Simulation summary

r2SCAN on HSE06 geometries gives the Si_Al–Si_Al pair in alpha-Al2O3 (R-3c) (charge +1, spin 1/2, about C1 symmetry, nucleus: O with 3 Al at 1.81 to 1.91 Å, 2.29 Å from the atom with the most spin) (remark: this charge is never the stable one; in a test radical the isotropic part was over 25% off the all-electron value) an isotropic part of the ¹⁷O hyperfine tensor of -111 MHz and a uniaxial hyperfine constant b of the oxygen-17 nucleus (A∥ = a + 2b) of -13.0 MHz.

r2SCAN gives N on O's site near the interface of amorphous Al2O3 on amorphous InGaZnO4 (2.7 Å into the amorphous InGaZnO4 from interface 2, at a site bonded to 1 Ga + 2 In + 1 Zn) (remark: one site in one model; a metastable level in HSE06; the glass itself may hold the carrier; a nearby site is lower; a lower state of another sort isn't counted; includes a wider rearrangement of the stack; an unsure charge correction; the same calculation in HSE06 missed its lab check) an E_t − E_v (+3/+2), a-InGaZnO4 of 0.71 eV.

HISS predicts that near-interface N_O in an a-HfO2/a-InGaZn4O7 stack (within a-HfO2, 1.7 Å beyond interface 2, first shell of 3 Hf) (remark: one site in one model; a metastable level in HSE06; includes a wider rearrangement of the stack; the same calculation in HSE06 missed its lab check) has an E_t − E_v (0/-1), a-InGaZn4O7 of 2.39 eV.

r2SCAN + T-matrix and Boltzmann transport gives Gd_In in zinc-blende InAs (neutral point defects, number density 1·10²⁰ cm⁻³) (remark: this method missed its lab check; the host's gap nearly or wholly closes in this functional) an average inverse phonon lifetime due to defects at 0.5 THz of 0.31 ns⁻¹, an average inverse phonon lifetime due to defects at 1 THz of 18 ns⁻¹, an average inverse phonon lifetime due to defects at 1.5 THz of 63 ns⁻¹ and an average inverse phonon lifetime due to defects at 2 THz of 27 ns⁻¹.

r2SCAN-D4/SMD//B3LYP-D4 gives the aqueous etch step in which H2O cleaves the Si-Si bond of SiF3-Si(SiH3)2GeH3 (cluster model of SiGe) (associative route in pure H₂O, 3 explicit waters in addition to the reactants) (remark: this method missed its lab check) a Gibbs free energy of the reactant complex relative to the separated reactants at 25 °C of 23.2 kJ/mol, a Gibbs free energy difference ΔG at 25 °C of transition state 1 (Si-O formation accompanied by H transfer) with respect to the sum of the isolated reactants of 50.1 kJ/mol, a relative Gibbs energy of the intermediate adduct (25 °C, separated reactants taken as zero) of 2.8 kJ/mol, a Gibbs free energy of TS2 (Si–Si cleavage with 2 H transfers) relative to the separated reactants at 25 °C of 66.0 kJ/mol and a Gibbs free energy change from the separated reactants to the product complex at 25 °C of -77.8 kJ/mol.

r2SCAN on HSE06 geometries predicts that N on O's site next to Ta on Hf's site in HfZrO4 (Pc) (polar orthorhombic phase, Hf and Zr in alternate (001) planes, charge +1, spin 1/2, on the O site with 2 Hf and 1 Zr at a mean 2.11 Å, about C1 symmetry, nucleus: Ta with 1 N at 2.00 Å and 6 O at 2.01 to 2.17 Å, part of the defect, 2.0 Å from the atom with the most spin) (remark: this charge is never the stable one) has a ∫(ρ↑ − ρ↓) dV over the atom's Voronoi cell of -0.014 electrons.

LAK on r2SCAN geometries gives wurtzite CdS, space group P6₃mc (No. 186), doped with I at 1.39% of the S sites (2.8×10^20 cm^-3) (periodic dopant array, charge state q = 0, cell fixed to the undoped r2SCAN+rVV10 lattice, no SOC) (remark: not checked against measurements) an E_F relative to the CB edge (undoped host, equal number of excess electrons, jellium countercharge) of 0.625 eV.

r2SCAN+rVV10 gives a short-circuited Mo(110)/Hf0.5Zr0.5O2(001)/Mo(110) capacitor with a polar Pca2_1 film (8 cation planes thick, ordered alloy, bcc Mo strained to fit the film, abrupt single-domain model, polarization counted from cubic fluorite, polarized from bottom to top, with one added O atom in the top electrode, one per 79 Å², neutral cell, planes counted from the interface that the polarization points away from) (remark: not checked against measurements) an average Bader charge of the cations in cation plane 7 of 2.66 e and an average Bader charge of the cations in cation plane 8 of 2.25 e.

r2SCAN+rVV10 predicts that a loss peak (mostly the O-H stretch of OH bonded to Hf; the lower in wavenumber of 2 such) in the infrared difference spectrum (after less before, reacting groups only, field normal to the surface, 20 cm-1 line width) of the step Hf-O-H* + SiH(NMe2)3 → Hf-O-SiH(NMe2)2* + HNMe2 (earlier: HfCl4 binds at O-H and loses Cl as HCl, then H2O replaces the grafted group's Cl with OH, releasing HCl (three times)) on hydroxylated (101) face of α-cristobalite SiO2 with 4.9 OH nm⁻² present as single silanols (computational cell 1.6 nm² in area) (remark: such values missed their lab check in r2SCAN+rVV10; the product may have lower forms) has a harmonic vibrational frequency of 3805 cm⁻¹.

r2SCAN+rVV10 gives P (Cmce) (black-phosphorus-type structure, axes a < c < b, in tension along [010], other stresses relaxed) a volume strain ε_V in tension at ε = 1% of 1.1 %, a volume strain ε_V in tension at ε = 2.5% of 2.6 % and a volume strain ε_V in tension at ε = 5% of 5.3 %.

HSE06 ΔSCF on r2SCAN+rVV10 geometries gives a surface Al atom (bonded to 3 N, and to Cl of the adsorbate; level with the adsorbate-free surface's top heavy atom; Al-N 1.88 to 1.94 Å, Al-adsorbate Cl 2.33 Å; one of 2 alike) beside the adsorbed product of the step TiCl4 → TiCl3* + Cl* on AlN(10-10) (clean surface) (adsorption density 1.08 nm⁻²) (remark: its lab check passed, but had no case like this; the product may have lower forms) an E_B(Al 2p3/2) − E_B(substrate Al 2p3/2) of 1.35 eV.

r2SCAN+rVV10 gives the etch step Br2(g) → Br (on 1 O) + Br (on 1 W) (Br2 breaking its Br-Br bond) on bare (001) surface of monoclinic WO3 (periodic surface cell, 1.08 nm² in area) a Bader charge on the reacting W atom in the transition state of 3.09 e and a Bader charge on the reacting O atom in the transition state of -0.87 e.

r2SCAN+rVV10 predicts that the band of the antisymmetric C-H stretch of CH3 bonded to Al and Hf (one mode per cell) at the reacting site after the step O-H* + AlMe3 → O-AlMe2* + CH4 on hydroxylated monoclinic HfO2(-111) with terminal and bridging OH densities of 2.3 and 2.3 nm⁻² respectively (computational cell 1.3 nm² in area) (remark: such values missed their lab check in r2SCAN+rVV10; the product may have lower forms) has a harmonic vibrational frequency of 3095 cm⁻¹, an anharmonic wavenumber estimated from a Morse potential of 2966 cm⁻¹ and a harmonic frequency with H replaced by D of 2284 cm⁻¹.

r2SCAN gives a Ga atom (bonded to 4 O; 2.47 Å from the defect) at an O vacancy holding two H (charge 0; as one H on metal and a hydroxyl; the missing O was bonded to 3 In; nearest metals In at 2.0 Å, In at 2.2 Å, In at 2.3 Å, Zn at 3.0 Å and In at 3.2 Å) in amorphous-phase InGaZnO4 (remark: not checked against measurements; a learned potential made the glass; includes a lasting rearrangement of the glass; with the core hole its sign may differ) an initial-state gallium 1s core-electron binding energy minus its mean value in the film without defects of 0.02 eV and an initial-state Ga 1s core-level binding energy shift relative to the same atom in the defect-free structure of 0.15 eV.

G0W0@ωB97X-D3(BJ)//ωB97X-D3(BJ) predicts that gaseous InEt2(hmds) (name: (bis(trimethylsilyl)amido)diethylindium (INCA-1)) (remark: not checked against measurements) has a binding energy of the occupied level numbered 14 from the HOMO, degenerate sets counted once of 14.6 eV, a binding energy of the occupied level numbered 15 from the HOMO, degenerate sets counted once of 15.1 eV, a binding energy of the occupied level numbered 16 from the HOMO, degenerate sets counted once of 16.1 eV, a binding energy of the occupied level numbered 17 from the HOMO, degenerate sets counted once of 19.7 eV, a binding energy of the occupied level numbered 18 from the HOMO, degenerate sets counted once of 21.8 eV and a binding energy of the occupied level numbered 19 from the HOMO, degenerate sets counted once of 22.0 eV.

r2SCAN ΔSCF on HSE06 geometries gives a Ga atom (bonded to 3 N at 1.87 to 1.89 Å; 0.0 Å from the defect's centre; 1.2 Å into the GaN from the interface at the Ga face (0001) of GaN) at a Ga dangling bond (backed by three N) (charge +1; 1.2 Å into the GaN from the interface at the Ga face (0001) of GaN) in a stack of Al2SiO5 on GaN(0001) (remark: atoms' shifts narrowly missed their lab check; one small model of the interface) a Ga 2p CLS vs. the same atom with the defect absent of 1.67 eV.

ωB97X-D3(BJ) predicts that the homogeneous gas-phase protolytic reaction between Hf(OH)2I2 and H2O producing Hf(OH)3I and HI has an entropy change of the reaction at 298 K and 1 bar of 10.7 J/(mol K) and a zero-point vibrational energy contribution to the heat of reaction of -12.0 kJ/mol.

r2SCAN on r2SCAN+rVV10 geometries predicts that a surface W atom (bonded to 10 W, and to Cl of the adsorbate; level with the adsorbate-free surface's top heavy atom; one of 2 alike) beside reacted SiH3Cl (split into SiH3 (on W) and Cl (on W)) on bare W(110) (coverage 0.88 per nm²) (remark: other products may be lower) has a Q_Bader of W (ground state) of 0.15 e, a Bader charge on core-ionised W, counting the hole's positive charge of -0.42 e and an initial-state W 4f7/2 CLS range over like atoms (max − min) of 0.05 eV.

ωB97X-D3(BJ) predicts that the gas-phase protolysis TiClI3 + HCl → TiCl2I2 + HI has an activation entropy ΔS‡ at 298 K and 1 bar for the singlet pathway from isolated reactants of -131.7 J/(mol K) and a vibrational zero-point component of Δ‡H on the singlet PES referenced to the separated reactants of -5.5 kJ/mol.

HSE06-D3(BJ) gives the band of the C-C stretch of CH bonded to two C and Ru (the lower in wavenumber of 2 such; one mode per cell) at the reacting site after the step N-H* + RuCp2 → N-Ru(C5H5)* + CpH on β-Si3N4(0001) with 6.0 NH2 and 6.0 NH per nm² (1.5 nm² cell) (remark: the product may have lower forms) a mean length of the bonds involved in the stretch of 1.427 angstrom.

PBEsol ΔSCF on r2SCAN geometries predicts that an O atom (bonded to 1 Mg at 1.92 Å, 1 Hf at 1.95 Å and 1 Ti at 1.96 Å; bonded to the added Mg; 2.0 Å into the monoclinic HfO2(010) from the electrode's outer plane) at Mg on Hf's site (3.2 Å into the monoclinic HfO2(010) from the electrode's outer plane) in a stack of m-phase HfO2(010) film between TiN(001) contacts (remark: atoms' shifts narrowly missed their lab check; one small model of the interface; the stack has a lower, rebuilt form; the shift's zero is unsure by a few tenths of an eV) has an O 1s binding energy minus its mean over atoms 3 to 5.5 Å from the metal in monoclinic HfO2(010) without the defect of -1.04 eV, an initial-state O 1s binding-energy shift with respect to the mean peak position 3–5.5 Å from the metal in monoclinic HfO2(010) without the defect of -0.84 eV and an O 1s ΔBE, final-state part (ref. mean line 3–5.5 Å from the metal in defect-free m-HfO2(010)) of -0.20 eV.

LAK on r2SCAN geometries gives a Zn atom (bonded to 4 O; 3.93 Å from the defect) at interstitial H (charge +1; as a hydroxyl; nearest metals Zn at 2.4 Å, Zn at 2.5 Å, Zn at 2.6 Å, In at 2.7 Å and Zn at 3.0 Å) in amorphous In-Zn oxide (In:Zn = 1:2) (remark: such values missed their lab check; a learned potential made the glass) a ⁶⁷Zn quadrupolar coupling constant C_Q of 24.6 MHz.

rev-vdW-DF2 gives H2O on the DMBD-covered Ru(10-15) surface (1.2 DMBD nm⁻²) (1.69 nm² cell, dmbd: 2,3-dimethylbutadiene) a minimum adsorbate–surface O–Ru distance of 2.27 angstrom and a longest oxygen-hydrogen bond length in the adsorbate of 0.99 angstrom.

harmonic transition-state theory on optB88-vdW//rev-vdW-DF2 predicts that O3* dissociation to O2* and O* on the Ir(111) surface with 1.2 preadsorbed EtCp ligands per nm² (slab area 1.61 × 10⁻¹⁴ cm² per cell) (remark: the same calculation in rev-vdW-DF2 missed its lab check on clean surfaces' barriers; no saddle, as the path falls straight to the products) has a log10 of the reverse rate constant in s⁻¹ at 300 °C, per site at unit coverages of -5.2 and a log10 of the reactive sticking probability at 300 °C, assuming no blocking by the layer of 0.0.